DFT results

MACE-MPA-0 (machine-learned potential) run on MgAl (space group #221) finished: E − E(CuPt-type) = 29.81 meV atom⁻¹
EAM (force field) run on TiMg (space group Pm-3m) finished: E − E(CuPt-type) = 213.4 meV atom⁻¹
GGA-PBE run on NiCu (space group #187) (remark: doubtful: it includes the strain energy of another functional's geometry) finished: E − E(CuPt-type) = 14.04 meV atom⁻¹
GGA-PBE run on PtAu (space group Pm-3m) (remark: doubtful) finished: E − E(CuPt-type) = 87.29 meV atom⁻¹
PBE+D3(BJ) run on CuZn (space group #123) (remark: doubtful: it includes the strain energy of another functional's geometry) finished: E − E(CuPt-type) = -32.86 meV atom⁻¹
r²SCAN run on B2 CoFe (space group Pm-3m) (remark: doubtful: it includes the strain energy of another functional's geometry) finished: E − E(CuPt-type) = -276.4 meV atom⁻¹
DFT-LDA run on CsCl-type NiAl (remark: doubtful: it includes the strain energy of another functional's geometry) finished: E − E(CuPt-type) = -269.0 meV atom⁻¹
GGA-PBEsol run on TaCu (space group #221), started as CsCl type (remark: doubtful: it includes the strain energy of another functional's geometry) finished: E − E(CuPt-type) = -85.28 meV atom⁻¹